DFT results

Task: estimate the HSE result for CsN4O2Pa3 (space group P2_1/m).
Answer: computed VBM–CBM gap 2.42 eV